{"formula": "ramsdellite MnO₂", "sg": "Pnma", "measured": "formation enthalpy = -520.1 kJ/mol, or -1.797 eV/atom (orthorhombic, 298 K)", "xc": "DFT-PBE", "remark": "doubtful: it includes the strain energy of another functional's geometry", "E_f [eV atom⁻¹]": -1.77}
{"formula": "GeO₆SnZn₂", "sg": "R3", "xc": "DFT-PBE", "E_f [eV atom⁻¹]": -1.47}
{"formula": "Si₂TaTi", "sg": "Cmmm", "xc": "LAK", "E_f [eV atom⁻¹]": -0.29}
{"formula": "Bi₂FeO₆Ru", "sg": "C2/m", "xc": "DFT-r2SCAN", "remark": "doubtful: it includes the strain energy of another functional's geometry", "E_f [eV atom⁻¹]": -1.14}
{"formula": "BiP", "case": "sheet", "xc": "DFT-PBE", "remark": "doubtful: it includes the strain energy of another functional's geometry", "E_f [eV atom⁻¹]": 0.17}
{"formula": "In₄SSeTe₂", "sg": "Pm", "xc": "MACE-MPA-0 (machine-learned potential)", "E_f [eV atom⁻¹]": -0.37}
{"formula": "AsNb₃P₂", "sg": "C2", "xc": "PET-OMAD-S (machine-learned potential)", "E_f [eV atom⁻¹]": -0.98}
{"formula": "Al₂CCuGe", "sg": "P3m1", "xc": "DFT-PBE", "E_f [eV atom⁻¹]": 0.26}
{"formula": "W4Se3Te5", "sg": "P3m1", "xc": "DFT (LDA)", "remark": "doubtful: it includes the strain energy of another functional's geometry", "E_f [eV atom⁻¹]": -0.26}
{"formula": "CdCu₂GeO₄", "sg": "P3̄m1", "xc": "DFT-r2SCAN", "remark": "doubtful: it includes the strain energy of another functional's geometry", "E_f [eV atom⁻¹]": -0.77}
{"formula": "La₅Si₃", "sg": "I4/mcm", "xc": "MACE-MPA-0 (machine-learned potential)", "E_f [eV atom⁻¹]": -0.61}
{"formula": "NiAuSn6Bi2", "sg": "C2", "xc": "MACE-MPA-0 (machine-learned potential)", "E_f [eV atom⁻¹]": -0.06}
{"formula": "CrFePt₂", "sg": "Pmmm", "xc": "PET-OMat-S (machine-learned potential)", "E_f [eV atom⁻¹]": -0.19}
{"formula": "Al₄Cu₂Ni₃Ru", "sg": "P3m1", "xc": "DFT-PBE", "E_f [eV atom⁻¹]": -0.28}
{"formula": "OS₄Sn₅", "sg": "I4/mmm", "xc": "DFT-PBEsol", "E_f [eV atom⁻¹]": -0.49}
{"formula": "Nb₂Re₂Se₇Te", "sg": "Pm", "xc": "PBE+D3(BJ)", "E_f [eV atom⁻¹]": -0.50}